Calculated properties

Si (silicon), Zn at an interstitial site (Zn_{i}), spin-polarized, total moment 1 μB at charge state +1 and 0 μB at charge state 0
functional: DD-r²SCAN
donor level (+/0) above E_v: 0.66 eV
donor level (+/0) below E_c: 0.48 eV

t-KNbO3(001) (space group P4mm) between Ni-terminated NiAl(001) electrodes in short circuit, 17 cation layers, NbO2-terminated, CsCl-type NiAl strained to match the film, abrupt interfaces, single domain
functional: PBEsol on r²SCAN+rVV10 geometries
remark: the same calculation in r2SCAN+rVV10 missed its lab check; sensitive to the k-mesh; carriers spilled into the film in r2SCAN+rVV10, so barriers and fields reflect a pinned band edge, not the interface; includes any change in the interface's bonding
change in the interfacial barrier E_C − E_F on ferroelectric switching (P away from minus toward the electrode): 0.35 eV

CHCHCHCH* dissociation to CHCHCHC* + H* at the (0001) surface of ruthenium
functional: RPBE//rev-vdW-DF2
remark: not checked against measurements
reaction energy E_rxn, non-interacting separate adsorbates: -0.34 eV

reaction SiH3-OH + F⁻ (Si–O cleavage, aq), 3 extra explicit H2O, [etchant] = 1 M, associative pathway
functional: ωB97M-V/SMD//B3LYP-D4
remark: this method missed its lab check; no saddle was found, so a constrained structure stands in for it
electronic energy of the second transition state (Si–O bond breaking with hydrogen transfer) with respect to the isolated reactants: 35.7 kJ mol⁻¹

amorphous HfO2 with 6.7 OH per nm², reaction [C4H10O3P]H* + HfCp(NMe2)3 → [C4H10O3P]Hf(C5H5)(NMe2)2* + HNMe2 (HfCp(NMe2)3 = (cyclopentadienyl)tris(dimethylamido)hafnium) at a full inhibitor layer of butylphosphonic acid (bound by BuPO3H2 + OH* → PC4H10O3* + H2O; 3.3 per nm²), 1.19 nm² cell, gas at 10 Pa
functional: transition-state theory on r²SCAN+rVV10
remark: not checked against measurements; from a constrained structure, not a true saddle; one patch of a glass that a learned potential made; the top may be a constrained point on the way into the layer; with estimated vibrations
E_a(from adsorbed state, 250 °C) in the Arrhenius rate law: 0.10 eV
log10 of the pre-exponential factor for the reaction from the adsorbed state in s⁻¹ at 250 °C: 8.1
log10 of the rate constant from the adsorbed state in s⁻¹ at 250 °C: 7.1
log10 of the reverse rate constant in s⁻¹ at 250 °C: 11.6
log10 of the reactive uptake coefficient at 250 °C: -4.9

amorphous In-Ga-Zn-O (In:Ga:Zn = 4:2:3), O atom (bonded to 3 In; to 4 In without the defect; 2.96 Å from the defect) at an O vacancy holding one H (charge +1; as H on metal; the missing O was bonded to 3 In; nearest metals In at 2.0 Å, In at 2.5 Å, Zn at 2.8 Å, In at 2.9 Å and In at 3.3 Å)
functional: HSE06 on r²SCAN geometries
remark: such values missed their lab check; a learned potential made the glass
NQCC C_Q for ¹⁷O: -3.28 MHz

removal of PH3 from gaseous AlCl3(PH3) to leave AlCl3
functional: ωB97M-V//ωB97X-D3(BJ)
remark: not checked against measurements
bond dissociation energy at 0 K: 0.73 eV

clean Ru(0001) compared with amorphous SiO2 with an OH density of 4.1 nm⁻², initial uptake of (1-ethyl-1,4-cyclohexadiene)(ethylbenzene)ruthenium after the inhibitor trimethoxy(propyl)silane (100 Pa; a layer with a one-molecule gap in each cell wherever it stays), precursor supplied at 10 Pa
functional: transition-state theory on optB88-vdW//r²SCAN+rVV10 (no better than guessing on published processes)
remark: r2SCAN+rVV10 missed its lab check on sticking probabilities; first steps on ideal surfaces, not a film's selectivity; one patch of a glass that a learned potential made; the reference surface relaxed to a lower form; the slab has a lower form; this approach missed its lab check on selectivity; uptake on Ru(0001) may be too high; uptake on SiO2 is rough
log10 of the Ru(0001)/SiO2 uptake rate ratio at 150 °C: 0.9